{"compound": "orthorhombic MnNiGe", "space_group": "Pnma", "system": "(210) surface", "method": "r2SCAN", "surface energy σ [J m⁻²]": 1.34}
{"compound": "Cu2CdGeSe3S", "space_group": "Cm", "system": "(111) surface plane", "method": "r2SCAN+rVV10", "surface energy σ [J m⁻²]": 0.60}
{"compound": "Ca4Ni4Ge3", "space_group": "Cmcm", "system": "(021) surface plane, no spin", "method": "r2SCAN", "surface energy σ [J m⁻²]": 1.04}
{"compound": "AgMg2GaSe4", "space_group": "I-42m", "system": "(211) surface", "method": "r2SCAN+rVV10", "surface energy σ [J m⁻²]": 0.68}
{"compound": "Co3InN", "space_group": "Pm-3m", "system": "(211) surface", "method": "r2SCAN", "surface energy σ [J m⁻²]": 1.64}
{"compound": "half-Heusler ZrRuSb", "system": "(111) surface plane", "method": "r2SCAN", "surface energy σ [J m⁻²]": 1.43}
{"compound": "211 MAX phase Nb2AlC", "system": "(0001) surface plane", "method": "PBEsol", "surface energy σ [J m⁻²]": 2.47}
{"compound": "Cu8InSn3S12", "space_group": "P1", "system": "(101) surface plane", "method": "r2SCAN", "surface energy σ [J m⁻²]": 0.44}